* parallel bilayer of GaS on H-MoTe2 in AbA AbbA stacking, sites lettered from the bottom, anions in capitals, strained to a common lattice: optB86b-vdW (remark: not checked against measurements; sensitive to the choice of valence shells) energy relative to AbA BccB stacking 75.16 meV per unit cell, spacing of the atomic planes bounding the van der Waals gap 3.938 angstrom
* bilayer of GaSe-type Ga2SSe (Se-Ga-Ga-S from the bottom) on H-MoTe2 midway between AbA BccB and AbA CaaC stacking, sites lettered from the bottom, anions in capitals, strained to a common lattice: optB86b-vdW (remark: not checked against measurements; sensitive to the choice of valence shells) energy relative to AbA BccB stacking 19.50 meV per unit cell, spacing of the atomic planes bounding the van der Waals gap 3.469 angstrom
* parallel bilayer of GaSe-type AlS on H-MoTe2 in AbA CaaC stacking, sites lettered from the bottom, anions in capitals, strained to a common lattice: r²SCAN+rVV10 (remark: not checked against measurements) energy relative to AbA BccB stacking 7.88 meV per unit cell, spacing of the atomic planes bounding the van der Waals gap 3.496 angstrom, change in electrostatic potential from the bottom vacuum to the top vacuum 74.2 mV, interlayer shear mode frequency in the rigid-layer approximation 15.1 1/cm, wavenumber of the rigid-layer breathing mode 31.1 1/cm, electron transfer between the layers (positive when the upper layer gains electrons) -1.58 ×10¹² cm⁻²